Computed values

According to DD-r²SCAN, a vacancy of Al in α-Al2O3 (R-3c) (net spin 2 μB at charge +1 and 3 μB at charge 0, in a metastable form at charge 0) (remark: such values missed their lab check) has a relaxation energy (charge +1, from the geometry of charge 0) of 1.28 eV and a relaxation energy (charge 0, from the geometry of charge +1) of 5.51 eV.
According to HISS, silicon-site zinc in β-Si3N4 (M_tot = 1 μ_B at q = -1, M_tot = 0 μ_B at q = -2) (remark: such values missed their lab check) has a relaxation energy (charge -1, from the geometry of charge -2) of 0.91 eV, a Huang Rhys factor (charge -1, from the geometry of charge -2) of 13, an effective phonon energy (charge -1, along the -1/-2 configuration coordinate) of 62 meV, a relaxation energy (charge -2, from the geometry of charge -1) of 1.01 eV, a Huang Rhys factor (charge -2, from the geometry of charge -1) of 13 and an effective phonon energy (charge -2, along the -1/-2 configuration coordinate) of 71 meV.
According to HISS, a tantalum interstitial defect in monoclinic HfO2 (P21/c, No. 14) (M_tot = 0 μ_B at q = +3, M_tot = 1 μ_B at q = +2) (remark: the spin is unsure; a lower electronic state was found; such values missed their lab check) has a relaxation energy (charge +3, from the geometry of charge +2) of 1.00 eV, a Huang Rhys factor (charge +3, from the geometry of charge +2) of 28, an effective phonon energy (charge +3, along the +3/+2 configuration coordinate) of 29 meV, a relaxation energy (charge +2, from the geometry of charge +3) of 1.03 eV, a Huang Rhys factor (charge +2, from the geometry of charge +3) of 29 and an effective phonon energy (charge +2, along the +3/+2 configuration coordinate) of 29 meV.
According to HSE06, an iron interstitial defect in quartz (SiO2) (P3221, No. 154) (M_tot = 3 μ_B at q = +1, M_tot = 4 μ_B at q = 0, metastable state at q = 0) (remark: such values missed their lab check) has a relaxation energy (charge +1, from the geometry of charge 0) of 2.78 eV, a Huang Rhys factor (charge +1, from the geometry of charge 0) of 71, an effective phonon energy (charge +1, along the +1/0 configuration coordinate) of 36 meV, an effective phonon energy (charge 0, along the +1/0 configuration coordinate) of 30 meV and an emission width at 0 K (hole capture at charge 0) of 0.69 eV.
At the HISS level, the tin–vacancy pair in Si-I (M_tot = 1 μ_B at q = +1, M_tot = 2 μ_B at q = 0) (remark: it has rearranged away from the named sites; the spin is unsure; such values missed their lab check) shows a relaxation energy (charge +1, from the geometry of charge 0) of 0.08 eV, a Huang Rhys factor (charge +1, from the geometry of charge 0) of 7.3, an effective phonon energy (charge +1, along the +1/0 configuration coordinate) of 11 meV, a relaxation energy (charge 0, from the geometry of charge +1) of 0.12 eV, a Huang Rhys factor (charge 0, from the geometry of charge +1) of 9.4 and an effective phonon energy (charge 0, along the +1/0 configuration coordinate) of 12 meV.
According to HISS, a hydrogen interstitial defect in 4H-SiC (P63mc, No. 186) (M_tot = 0 μ_B at q = +1, M_tot = 1 μ_B at q = 0) (remark: one charge is never the lowest (negative U); from an extrapolated curve; such values missed their lab check) has a relaxation energy (charge 0, from the geometry of charge +1) of 1.66 eV.
According to HSE06, a rhodium interstitial defect in hexagonal GaN (M_tot = 1 μ_B at q = +2, M_tot = 2 μ_B at q = +1) (remark: such values missed their lab check) has a relaxation energy (charge +2, from the geometry of charge +1) of 0.83 eV, a Huang Rhys factor (charge +2, from the geometry of charge +1) of 24, an effective phonon energy (charge +2, along the +2/+1 configuration coordinate) of 30 meV, a relaxation energy (charge +1, from the geometry of charge +2) of 0.86 eV, a Huang Rhys factor (charge +1, from the geometry of charge +2) of 26 and an effective phonon energy (charge +1, along the +2/+1 configuration coordinate) of 29 meV.
At the r²SCAN level, Pd on Zn's site in wurtzite ZnO (P63mc) (net spin 2 μB at charge 0 and 1 μB at charge -1) (remark: one charge would lose its carrier to a band; such values missed their lab check) shows a relaxation energy (charge 0, from the geometry of charge -1) of 0.94 eV, a Huang Rhys factor (charge 0, from the geometry of charge -1) of 39, an effective phonon energy (charge 0, along the 0/-1 configuration coordinate) of 21 meV, an effective phonon energy (charge -1, along the 0/-1 configuration coordinate) of 16 meV and an emission width at 0 K (hole capture at charge -1) of 0.36 eV.